crystal	space group	case	theory	remark	top optical phonon [cm-1]
ordered ZrNCl0.5Br0.5	-	sheet	PET-MAD-S 1.6 (machine-learned potential)	without LO-TO splitting	672
In5AlAs6	Immm	-	PET-OMat-S (machine-learned potential)	without LO-TO splitting	253